Calculated properties

rev-vdW-DF2 run on hydroxylated α-Al2O3(0001) (15.3 bridging OH/nm²), band of the antisymmetric C-H stretch of CH2 bonded to C and Ru (2 modes per cell) at the reacting site after the step Ru(dmbd)(CO)3 → Ru(dmbd)(CO)2* + CO (dmbd = 2,3-dimethylbutadiene), 1.4 nm² surface cell (remark: not checked against measurements; the product may have lower forms) finished: per-cell infrared absorption intensity for light polarized normal to the surface = 0.0 km/mol
PBEsol run on clean (2 × 1) Si(001) surface, band of the rock of CH3 bonded to Ge (mixed with the scissor of GeH2 bonded to C and Si; the lower in wavenumber of 2 such; one mode per cell) at the reacting site after the step GeH3CH3(g) → GeH2CH3* + H* (at the two atoms of one dimer (bare Si and bare Si)), 2.4 nm² surface cell (remark: not checked against measurements; the product may have lower forms; rough, from few k-points) finished: infrared intensity per cell, sum of the two in-plane polarizations = 140 km/mol
r2SCAN+rVV10 run on W(110) with 0.5 ML O in threefold hollows, (2×1), band of the torsion of CH3 bonded to N (mixed with the W-N stretch of N bonded to two C and two W; one mode per cell) at the reacting site after the step SiMe3(NMe2) → SiMe3* + NMe2*, 1.1 nm² surface cell (remark: not checked against measurements; the product may have lower forms; less sure, as it couples to atoms that were held) finished: per-cell infrared absorption intensity for light polarized normal to the surface = 1.0 km/mol
PBEsol run on OH-terminated amorphous InGaZnO4 (6.9 OH nm⁻²), band of the O-H stretch of weakly hydrogen-bonded OH bonded to two Zn (one mode per cell) at the reacting site after the step O-H* + HfCl4 → O-HfCl3* + HCl, 1.2 nm² surface cell (remark: not checked against measurements; one small patch, and a learned potential made the glass; the product may have lower forms) finished: per-cell infrared absorption intensity for light polarized normal to the surface = 81 km/mol
PBEsol run on OH-terminated α-cristobalite SiO2(101) with 4.9 single Si-OH groups per nm², band of the O-H stretch of weakly hydrogen-bonded OH bonded to Si (one mode per cell) at the reacting site after the step O-H* + Hf(MeCp)2Me(OMe) → O-Hf(MeCp)2Me* + MeOH, 1.6 nm² surface cell (remark: not checked against measurements; the product may have lower forms) finished: per-cell infrared absorption intensity for light polarized normal to the surface = 7.0 km/mol
rev-vdW-DF2 run on hydroxylated monoclinic HfO2(-111), with 2.3 terminal OH and 2.3 bridging OH per nm², band of the Mo-O stretch of O bonded to three Hf and Mo (mixed with the Mo-O stretch of OH bonded to Hf and Mo; Hf-O stretch of O bonded to three Hf and Mo; one mode per cell) at the reacting site after the step O-MoF5* + H2O → O-MoF4(OH)* + HF (earlier: MoF6 binds at O-H and loses F as HF), 1.3 nm² cell (remark: not checked against measurements; other bonds also changed, which the equation doesn't show; the product may have lower forms) finished: per-cell infrared absorption intensity for light polarized normal to the surface = 48 km/mol
r2SCAN+rVV10 run on pristine Ru(0001), band of the antisymmetric deformation of CH3 bonded to C (4 modes per cell) at the reacting site after the step ZnEt* → Zn* + Et* (earlier: ZnEt2 dissociates at its bond to Et), 1.0 nm² surface cell (remark: not checked against measurements; the product may have lower forms) finished: per-cell infrared absorption intensity for light polarized normal to the surface = 3.8 km/mol
PBEsol run on pristine GaN(10-10), band of the rock of CH3 bonded to Si (the highest in wavenumber of 3 such; 3 modes per cell) at the reacting site after the step SiMe3(NMe2) → SiMe3* + NMe2*, 1.0 nm² surface cell (remark: not checked against measurements; the product may have lower forms) finished: per-cell infrared absorption intensity for light polarized normal to the surface = 50 km/mol
rev-vdW-DF2 run on pristine GaAs(110), band of the rock of CH3 bonded to Si (mixed with the antisymmetric Si-C stretch of CH3 bonded to Si; the 2nd highest in wavenumber of 3 such; 2 modes per cell) at the reacting site after the step SiMe3(NMe2) → SiMe3* + NMe2*, 1.4 nm² surface cell (remark: not checked against measurements; the product may have lower forms) finished: per-cell infrared absorption intensity for light polarized normal to the surface = 1.3 km/mol
PBEsol run on pristine Ir(111), band of the rock of CH3 bonded to N (the 3rd highest in wavenumber of 3 such; one mode per cell) at the reacting site before the step SiMe3* → SiMe2* + Me* (earlier: SiMe3(NMe2) dissociates at its bond to NMe2), 1.0 nm² surface cell (remark: not checked against measurements) finished: per-cell infrared absorption intensity for light polarized normal to the surface = 0.0 km/mol
PBEsol run on β-Si3N4(0001) with 6.0 NH2 and 6.0 NH per nm², band of the symmetric Ru-C stretch of CH bonded to two C and Ru (mixed with the skeletal bend at Ru bonded to five C and N; one mode per cell) at the reacting site after the step N-H* + Ru(EtCp)(dmpd) → N-Ru(EtCp)* + Hdmpd (dmpd = 2,4-dimethylpentadienyl), 1.5 nm² cell (remark: not checked against measurements; the product may have lower forms; less sure, as it couples to atoms that were held; rough, from few k-points) finished: infrared intensity per cell, sum of the two in-plane polarizations = 36 km/mol
PBEsol run on bare Rh(111), band of the antisymmetric C-H stretch of CH3 bonded to C (one mode per cell) at the reacting site before the step Et* + H* → C2H6 (earlier: C2H6 dissociates at a bond to H), 1.0 nm² cell (remark: not checked against measurements) finished: per-cell infrared absorption intensity for light polarized normal to the surface = 0.1 km/mol
PBEsol run on clean Si0.25Ge0.75(001)-2×1, band of the antisymmetric C-H stretch of CH3 bonded to Si (2 modes per cell) at the reacting site after the step SiH3CH3(g) → SiH2CH3* + H* (at the two atoms of one dimer (bare Si and bare Si)), 2.5 nm² cell (remark: not checked against measurements; the product may have lower forms; rough, from few k-points) finished: infrared intensity per cell, sum of the two in-plane polarizations = 3.4 km/mol
rev-vdW-DF2 run on Ge(100)-2×1 saturated with one OH and one H per dimer (OH groups aligned on one side of the row), band of the scissor of CH2 bonded to C and N (mixed with the antisymmetric deformation of CH3 bonded to C; antisymmetric deformation of CH3 bonded to N; 3 modes per cell) at the reacting site after the step O-H* + Hf(NEtMe)4 → O-Hf(NEtMe)3* + HNEtMe, 1.3 nm² surface cell (remark: not checked against measurements; the product may have lower forms) finished: per-cell infrared absorption intensity for light polarized normal to the surface = 0.6 km/mol
r2SCAN+rVV10 run on pristine Mo(110), band of the antisymmetric deformation of CH3 bonded to In and Mo (the higher in wavenumber of 2 such; one mode per cell) at the reacting site after the step InMe3 → InMe2* + Me*, 1.1 nm² surface cell (remark: not checked against measurements; the product may have lower forms) finished: per-cell infrared absorption intensity for light polarized normal to the surface = 4.1 km/mol
r2SCAN+rVV10 run on pristine Cu(111), band of the C-H stretch of CH bonded to two C and Cu (one mode per cell) at the reacting site after the step aniline → NHPh* + H* (aniline dissociates at a bond to H), 0.9 nm² surface cell (remark: not checked against measurements; the product may have lower forms) finished: per-cell infrared absorption intensity for light polarized normal to the surface = 0.4 km/mol
PBEsol run on 4H-SiC(0001), with one OH on each top Si atom, band of the O-H stretch of weakly hydrogen-bonded OH bonded to Si (3 modes per cell) at the reacting site after the step O-H* + HfCl4 → O-HfCl3* + HCl, 1.0 nm² cell (remark: not checked against measurements; an idealized termination; the product may have lower forms; rough, from few k-points) finished: infrared intensity per cell, sum of the two in-plane polarizations = 880 km/mol